Simulation summary

Formula, Space group, Method, Result
C16H16S2, P21/c, HSE06, computed E_gap 3.31 eV
Ag2AuSnSe4, I-42m, r2SCAN+rVV10, "unscreened Drude plasma energy 2.65 eV; lowest plasmon energy 13.76 eV; total solar absorptance of an opaque surface 70 %; daylight transmission at 10 nm thickness 67 %; spectral width of the indefinite-permittivity range 0.00 eV; mean ε2 over 800–2500 nm (interband only, no Drude term) 7.1"
tetragonal MgHf₃Pd₁₂, P4/mmm, r2SCAN, real dielectric function ε_1(633 nm) 27; ε″(633 nm) 30
orthorhombic CaGaGe, Imm2, r2SCAN, V_zz(Ga) 1.99 ×10²¹ V/m²; EFG asymmetry (Ga) 0.03; modulus of the gallium nuclear quadrupole coupling e²Qq/h 8.22 MHz; Ga NQR frequency ν_NQR (highest line) 4.11 MHz; V_zz(Ge) -6.06 ×10²¹ V/m²; EFG asymmetry (Ge) 0.18